According to r2SCAN+rVV10, BaAs2P (C2/m, #12) has a bulk over shear modulus of 1.80, a longitudinal sound speed of 3.95 km/s, a transverse sound speed of 2.23 km/s, a mean sound speed of 2.48 km/s, a Debye temperature of 247 K and a minimum lattice thermal conductivity of 0.52 W/(m K). According to HSE, Hg3SiTe2F6 (C2/m, #12) has a calculated least direct gap of 3.35 eV, a calculated band gap with spin-orbit coupling of 3.03 eV and a calculated least direct gap with spin-orbit coupling of 3.28 eV.